DFT results

- In–Xe pair (neutral atoms, isolated), lowest-energy state found, with respect to the isolated atoms: scalar-relativistic ωB97M-V (remark: not checked against measurements) interaction energy (1.4 Å apart) 63.02 eV, interaction energy (1.5 Å apart) 44.39 eV, interaction energy (1.6 Å apart) 31.57 eV, interaction energy (1.8 Å apart) 16.22 eV, interaction energy (2 Å apart) 8.435 eV, interaction energy (2.2 Å apart) 4.416 eV
- homonuclear pair of neutral indium atoms in isolation, lowest-energy state found, with respect to the isolated atoms: scalar-relativistic r2SCAN (remark: not checked against measurements) interaction energy (0.35 Å apart) 9063.1 eV, interaction energy (0.4 Å apart) 6277.7 eV, interaction energy (0.45 Å apart) 4554.5 eV, interaction energy (0.5 Å apart) 3396.1 eV, interaction energy (0.6 Å apart) 1934.3 eV, interaction energy (0.7 Å apart) 1114.3 eV
- an isolated pair of neutral H and Rb atoms, lowest electronic state found, relative to the separate atoms: scalar-relativistic PBE0 (remark: not checked against measurements) interaction energy (0.25 Å apart) 485.1 eV, interaction energy (0.3 Å apart) 329.2 eV, interaction energy (0.35 Å apart) 236.4 eV, interaction energy (0.4 Å apart) 176.2 eV, interaction energy (0.45 Å apart) 134.3 eV, interaction energy (0.5 Å apart) 103.5 eV
- Al–Cu pair (neutral atoms, isolated), lowest-energy state found, with respect to the isolated atoms: scalar-relativistic r2SCAN (remark: not checked against measurements) interaction energy (0.5 Å apart) 741.7 eV, interaction energy (0.6 Å apart) 428.3 eV, interaction energy (0.7 Å apart) 257.2 eV, interaction energy (0.8 Å apart) 150.9 eV, interaction energy (0.9 Å apart) 89.00 eV, interaction energy (1 Å apart) 53.82 eV